First-principles data

crystal	system	theory	remark	result
reaction Ir(EtCp)(cod)* → Ir(cyclo[CCH2CH2CHCHCH2CH2CH])(EtCp)* + H* on Ir(111) precovered with 5.6 CO per nm²	1.61 nm² cell, cod: 1,5-cyclooctadiene	harmonic transition-state theory on rev-vdW-DF2	this method missed its lab check on clean surfaces' barriers; the barrier may be too high, as the path starts above the reactants' lowest state; may be too fast, as any rise to the separated fragments isn't counted	log10 kf(200 °C) in s⁻¹ 2.9; log10 kf(300 °C) in s⁻¹ 4.6; log10 kf(400 °C) in s⁻¹ 5.8
initially clean NbN(100) with 7.7 nm⁻² of N replaced, each by 3 F	reaction N(surface) + 3 HF(g) → 3 F(surface) + NH3(g), lateral cell area of 0.78 nm²	RPBE//r2SCAN+rVV10	not checked against measurements; a rebuilt layer, which a real surface needn't reach; r2SCAN+rVV10's magnetism here may be an artefact; the slab may be too thin	cumulative average reaction energy up to this coverage, starting from zero -2.53 eV; interval-averaged reaction energy (coverage from 5.2/nm² to the current coverage) -2.61 eV